formula, space group, system, functional, result
GeSiO4(100) surface, Cmmm, 6.1 Å film, HSE06@PBE, electron affinity 4.34 eV
MoRe, R-3m, "(10-10) surface, 5.6 Å film", GGA-PBE, work function Φ 4.39 eV
TiSiGe, P2/c, -, SevenNet-0 (machine-learned potential), V/N 15.2 Å³/atom
Ta-Co compound Ta2Co, I4/mcm, "(101) surface, 9.7 Å film", GGA-PBE, density of states within about 0.2 eV of the Fermi energy 1.091 states/eV per atom